Crystal & Case & Theory & Remark & CBM depth below vacuum [eV] \\
\hline
Mo$_{2}$Se$_{3}$Te & neutral tellurium vacancy (VTe) in a sheet, supercell of 36 atoms & vdW-DF2 & doubtful & 4.79 \\